DFT results

Within DFT (r2SCAN), a Zn atom (bonded to 4 O at 1.95 to 2.06 Å) in non-crystalline Ga-Zn oxide of metal composition Ga:Zn = 1:1 (quenched sample no. 3, free of defects) (remark: such values missed their lab check; a learned potential made the glass) is found to have a quadrupole coupling C_Q of ⁶⁷Zn of 20.6 MHz and a field-gradient asymmetry η of 0.44.